First-principles data

GeSiO4 [I-4m2] was studied in DFT (PBEsol), where its average volume per atom equals 10 A^3/atom. monoclinic NbTi3O8 (niobium titanium oxide) [C2/m] (+2.4% isotropic strain within the (001) plane) was studied in DFT (PBE) (remark: doubtful: the average over energy may be far from the value at the Fermi level itself, and can even change the other way), where its mean density of states in a window of roughly ±0.4 eV centred on E_F equals 0.363 states/eV per atom and its spin polarisation in the vicinity of the Fermi level equals 37.49 %. SnGe2N4 [R3m] (+3.6% shear strain between [1-100] and [11-20]) was studied in GLLB-SC (remark: doubtful), where its hole conductivity effective mass (directional harmonic mean) equals 1.171 mₑ. InGaAlAs3 [Imm2] was studied in DFT (PBE), where its ΔE_f equals -0.3 eV per atom. orthorhombic TiTaMo4 intermetallic [Amm2] was studied in PET-OMat-S (machine-learned potential), where its ΔE_f equals -0.1 eV per atom. hexagonal hafnium silicate [P-6m2] (+2% isotropic strain within the (10-10) plane) was studied in SevenNet-0 (machine-learned potential), where its strain energy per atom equals 6.688 meV per atom and its average in-plane normal stress (+ tensile, − compressive) equals 2.329 GPa. SnSiGe2 [P-4m2] (-3% uniaxial strain along [100]) was studied in DFT (LDA), where its c-axis length equals 5.860 angstrom, its density equals 5.110 g/cm^3, its avg. NN distance r_NN equals 2.446 angstrom, its shortest Ge–X distance (X in the first shell) equals 2.396 angstrom, its largest Ge–ligand distance in the first coordination shell equals 2.580 angstrom and its average Poisson strain equals 0.819 %. Within hybrid DFT (HSE06), Mn3SSe2 [C2/m] is found to have a largest on-site spin moment of 4.400 μB.